ordered Li3As0.5Sb0.5 (space group P-6m2) by DFT-PBEsol → bulk modulus 33 GPa